(0001) surface of β-Si3N4 with NH2 and NH coverages of 6.0 and 6.0 nm⁻², surface N atom (bonded to 2 H and Si, and to Nb of the adsorbate; donating an H bond to N; 0.1 Å above the adsorbate-free surface's top heavy atom) beside intact adsorbed NbCl5, coverage 0.67 per nm² by r2SCAN ΔSCF on r2SCAN+rVV10 geometries (remark: its lab check passed, but had no case like this) → N 1s core-level binding energy (CLBE, from the surface's pre-adsorption vacuum level, aligned to one measured peak) 402.71 eV, N 1s chemical shift referenced to the substrate's own N 1s line 2.29 eV, N 1s BE shift from the substrate line (initial-state part only) 1.96 eV, ΔBE_final(N 1s) vs. substrate peak 0.33 eV
α-cristobalite SiO2(101) with 4.9 single silanols per nm², N atom (in C4H13N2Zr; bonded to 2 C and Zr; one of 2 alike) of the adsorbed product of the step O-Zr(NMe2)3* → O-ZrH(NMe2)2* + MeN=CH2 (earlier: Zr(NMe2)4 binds at O-H and loses NMe2 as HNMe2), coverage 0.61 per nm² by PBEsol ΔSCF on r2SCAN+rVV10 geometries (remark: its lab check passed, but had no case like this; the product may have lower forms) → N 1s core-level binding energy (CLBE, from the surface's pre-adsorption vacuum level, aligned to one measured peak) 403.22 eV
Ru(0001)-(2×2) with 0.25 ML of O in hcp sites, N atom (bonded to 2 C and Hf, and to Ru of the surface) of intact adsorbed HfCp(NMe2)3, coverage 0.99 per nm² by RPBE ΔSCF on r2SCAN+rVV10 geometries (remark: its lab check passed, but had no case like this) → BE(N 1s) relative to the Fermi edge with single-line experimental calibration 398.06 eV
amorphous HfO2 with 6.7 OH per nm², N atom (bonded to 2 C and Sn, and to Hf of the surface) of intact adsorbed Sn(NMe2)4, coverage 0.84 per nm² by PBEsol ΔSCF on r2SCAN+rVV10 geometries (remark: its lab check passed, but had no case like this; one small patch, and a learned potential made the glass; at best metastable, as a reacted form is lower; a bond of the surface opens) → N 1s core-level binding energy (CLBE, from the surface's pre-adsorption vacuum level, aligned to one measured peak) 403.34 eV
bare (10-10) face of AlN, N atom (in C2H6N; bonded to 2 C, and to Al of the surface) of reacted SiH(NMe2)3 (split into C4H13N2Si (on Al and N) and C2H6N (on Al)), coverage 1.08 per nm² by r2SCAN ΔSCF on r2SCAN+rVV10 geometries (remark: its lab check passed, but had no case like this; other products may be lower) → N 1s core-level binding energy (CLBE, from the surface's pre-adsorption vacuum level, aligned to one measured peak) 402.52 eV, N 1s chemical shift referenced to the substrate's own N 1s line 1.41 eV, N 1s BE shift from the substrate line (initial-state part only) 0.76 eV, ΔBE_final(N 1s) vs. substrate peak 0.65 eV